DFT results

[r2SCAN with spin-orbit coupling, ΔSCF scaled to measurement] RbBaScGe₂O₇ (P2₁/m): E_abs(Pb²⁺, A band) = 5.09 eV
[r2SCAN with spin-orbit coupling, ΔSCF scaled to measurement] Ba3Sc4O9 (R-3): E_abs(Pb²⁺, A band) = 4.53 eV